Calculated properties

With MS-B86bl, we obtain for Ni₂Co₂Ir (P4/m, no. 83) (superlattice period 1 + 1) a density of states within about 0.4 eV of the Fermi level of 1.037 states/eV per atom, a spin polarisation near the Fermi level of -19.76 % and a largest spin moment on one atom of 1.851 μB.
With DFT (r2SCAN), we obtain for B2 RuV an energy of formation of -0.29 eV/atom.
With MACE-MPA-0+D3(BJ) (machine-learned potential), we obtain for LaSrNO (R3m, no. 160) an energy of formation of -2.22 eV/atom.
With DFT (r2SCAN), we obtain for tetragonal YNbO4 (I41/a) a lattice constant a of 5.199 Å, a lattice constant c of 10.98 Å, a density of 5.502 g/cm³, a mean distance to the nearest neighbour of 1.952 Å and a mean distance from Nb to its 4 nearest neighbours of 1.874 Å. In experiments on it, a = 5.16, c = 10.91 Å (scheelite) and the density is 5.7 g/cm³ (fergusonite, tetragonal, natural mineral).
With r2SCAN-L, we obtain for MgTe (Fm3̄m, no. 225) an onset of strong absorption (10 per μm) of 2.827 eV, a reflectance at 589 nm of 27.55 %, a refractive index at 589 nm of 3.209, an extinction coefficient at 589 nm of 0.000, a refractive index at 193 nm of 1.492 and an extinction coefficient at 193 nm of 2.718.
With DFT-PBEsol, we obtain for In₂CaSr₂Sb₄ (C2/m, no. 12) a density of states within about 0.4 eV of the Fermi level of 0.254 states/eV per atom.
With DFT (r2SCAN), we obtain for ZnHg₅SeSTe₄ (P3m1, no. 156) (superlattice period 1 + 1) a density of 7.369 g/cm³, a mean distance to the nearest neighbour of 2.678 Å, a lattice constant a of 4.476 Å, a lattice constant c of 21.94 Å, a mean distance from S to its nearest neighbour of 2.550 Å and a mean distance from Se to its nearest neighbour of 2.448 Å.
With OFR2, we obtain for Hf2TiN (Cmmm) (remark: doubtful: it includes the strain energy of another functional's geometry) an energy of formation of -0.94 eV/atom.
Calculations on RuPd (P3̄m1, no. 164) (superlattice period 4 + 4) with PET-OMAD-S (machine-learned potential) yield a volume of 13.9 Å³/atom.
With DFT (r2SCAN), we obtain for ZnIrTiMg (F4̄3m, no. 216) a volume of 15.1 Å³/atom.
Calculations on LuNiAl2 (Cmcm) with SevenNet-l3i5 (machine-learned potential) yield a volume of 17.1 Å³/atom.
With DFT (r2SCAN), we obtain for BiHfSb (P4/nmm, no. 129) (superlattice period 1 + 1) a bulk modulus of 84 GPa.
With DFT-PBEsol, we obtain for ordered MgSn₀.₅Ge₀.₅O₃ (C2/m, no. 12) (superlattice period 1 + 1) a mean electron mass of 0.26 m_e.
With MS2, we obtain for Nb2WAl (P4/mmm) a density of states within about 0.4 eV of the Fermi level of 0.706 states/eV per atom.
With TASK, we obtain for wurtzite MgSe (P63mc) a hole mass (harmonic mean over directions) of 0.730 m_e.
Calculations on CoMn₅ (Cmmm, no. 65) with DFT-PBEsol (remark: doubtful) yield a volume of 10.6 Å³/atom.
Calculations on ordered ScIr₂Sn₀.₅Ge₀.₅ (P4/mmm, no. 123) (superlattice period 1 + 1) with DFT (r2SCAN) yield an energy of formation of -0.73 eV/atom.
Calculations on Ag2AsPSe2 (Pmn21) (2 + 2 superlattice) with DFT (r2SCAN) yield a volume of 24.1 Å³/atom.
Calculations on BiTaO4 (I41/amd) with hybrid DFT (HSE06) yield a calculated band gap of 4.04 eV. Experiment gives BiTaO4 (phase not stated) a band gap of 2.7 eV.
Calculations on HfTe2 (P63mc) with DFT-PBEsol yield a calculated band gap of 0.00 eV.
Calculations on AlPtCoTa (Pmma, no. 51) with WC yield a calculated band gap of 0.00 eV.
Calculations on Ni₄Ru₃Co₃Y₂ (P6/mmm, no. 191) (superlattice period 1 + 1) with DFT (r2SCAN) yield a density of states within about 0.4 eV of the Fermi level of 0.953 states/eV per atom, a spin polarisation near the Fermi level of -46.80 % and a largest spin moment on one atom of 1.840 μB.
With MACE-MPA-0 (machine-learned potential), we obtain for ZrNbVMn (Pmma) (2 + 2 superlattice) a volume of 16.2 Å³/atom.
With DFT-PBEsol, we obtain for Hg2SnGeAs4 (I-4) a volume of 26.7 Å³/atom.
Calculations on Cu3AsSe2S2 (Cmm2) (1 + 1 superlattice) with DFT (r2SCAN) yield a volume of 19.8 Å³/atom.
Calculations on WC-type RuB with MS-PBEl yield a density of states within about 0.4 eV of the Fermi level of 0.273 states/eV per atom.
Calculations on Hf3Zr3CN (P3) (1 + 1 superlattice) with DFT (LDA) yield a density of states within about 0.4 eV of the Fermi level of 0.805 states/eV per atom.
With vdW-DF2, we obtain for CuYMgAsP (P3m1, no. 156) (superlattice period 1 + 1) an energy of formation of -0.87 eV/atom.
Calculations on ordered Ba₁.₅Sr₁.₅SnO (R3̄m, no. 166) (superlattice period 1 + 1) with DFT (r2SCAN) (remark: doubtful) yield a mean distance from Ba to its 2 nearest neighbours of 2.745 Å.
Calculations on ordered Mg₀.₅Cd₀.₅Te₀.₅Se₀.₅ (P4/mmm, no. 123) (superlattice period 3 + 3) with hybrid DFT (HSE06) (remark: doubtful: it includes the strain energy of another functional's geometry) yield an energy of formation of -0.80 eV/atom.
Calculations on LuY (P6̄m2, no. 187) (superlattice period 3 + 3) with DFT-PBEsol yield a density of states within about 0.4 eV of the Fermi level of 1.553 states/eV per atom.
With r2SCAN-L, we obtain for LiBaAs (Cmcm, no. 63) (remark: doubtful: it includes the strain energy of another functional's geometry) an energy of formation of -0.96 eV/atom.